With harmonic transition-state theory on r2SCAN+rVV10//rev-vdW-DF2, we obtain for the reaction Ni(dmap)* + O* → Ni(CH3N(CH2)CH2CH(CH3)O)* + OH* on Ni(111) (dmap: 1-dimethylamino-2-propoxide) (remark: the same calculation in rev-vdW-DF2 missed its lab check on barriers) a log10 of the forward rate coefficient in s⁻¹ per surface site at 200 °C, for unit coverages of the reactants of -0.8, a log10 of the forward rate coefficient in s⁻¹ per surface site at 300 °C, for unit coverages of the reactants of 1.7, a log10 of the forward rate coefficient in s⁻¹ per surface site at 400 °C, for unit coverages of the reactants of 3.4 and a common logarithm of the rate constant of the back reaction in s⁻¹ per site, at 300 °C and unit coverages of 2.3. Calculations on the gas-phase dissociative electron attachment e⁻ + AlH3(PMe3) → AlH2(PMe3) + H⁻ with ωB97M-V//ωB97X-D3(BJ) (remark: not checked against measurements) yield a thermochemical threshold Eth(0 K) of 2.92 eV. With PBEsol on r2SCAN+rVV10 geometries, we obtain for a free-standing (-101) film of 8 cation layers cut from monoclinic (P21/c) HfO2 (with 5 H2O taken up on each face per 35 Å² cell) (remark: not checked against measurements; some molecules are loosely bound and turn easily; sensitive to the arrangement of H) a magnitude of the vacuum-level offset between the two faces of 0.14 eV. Calculations on the gas-phase DEA reaction GeHF2 + e⁻ → GeHF + F⁻ with r2SCAN-D4//ωB97X-D3(BJ) (remark: not checked against measurements) yield a thermochemical threshold Eth(0 K) of 0.76 eV.